Task: estimate the DFT (r2SCAN) result for Ca2Pt2Ge (C2/c).
Answer: formation energy per atom -1.0 eV atom⁻¹

Q: What does DFT (r2SCAN) give for ScWTcRu (F-43m)?
A: The magnetic moment is 0.0 μB per atom.